First-principles data

HSE06 hybrid DFT predicts that Cu2ZnSnTe2Se2 [C2] has a calculated minimum direct energy gap of 0.61 eV.
HSE06 hybrid DFT predicts that ZrSi2O6 [C2/c] has a calculated minimum direct energy gap of 5.92 eV and a calculated band gap with SOC of 5.88 eV.